Simulation summary

Zr2NbCu (#123) / r2SCAN / volume 18.8 Å³/atom
cubic perovskite CsSrCl3 / r2SCAN / electronic permittivity 2.48
Zr3Te (I-4) / PBEsol / lowest plasma frequency of any direction 1.36 eV / highest plasma frequency of any direction 1.39 eV / root-mean-square Fermi velocity 1.43 10⁵ m/s / resistivity times mean free path 40.2 10⁻¹⁶ Ω m² / resistivity times mean free path, along the best axis 38.3 10⁻¹⁶ Ω m² / resistivity times mean free path, along the worst axis 41.2 10⁻¹⁶ Ω m²
NbVO2(PO4)2 (#85) / r2SCAN+rVV10 / computed band gap 2.16 eV
YCu2Si2 (I4/mmm) / r2SCAN / magnetic moment 0.00 μB/atom
Ho2CrO6 (#15) / HSE06 (remark: 4f levels left out) / computed least direct gap 2.12 eV
ZnSe6 (#5) / r2SCAN+rVV10 / density 4.97 g/cm³ / cohesive energy 2.71 eV/atom
BaAuPb3 (I4mm) / r2SCAN / plasma energy in r2SCAN 4.75 eV / resistivity at 300 K of a square wire 8 nm wide in r2SCAN 37.0 μΩ cm / phonon-limited resistivity at 77 K by Ziman's formula in r2SCAN 7.17 μΩ cm / rise of the phonon-limited resistivity with temperature at 300 K in r2SCAN 0.34 % per K / Drude lifetime of the electrons at 300 K in r2SCAN 7.2 fs / ratio of the highest to the lowest resistivity by direction 6.00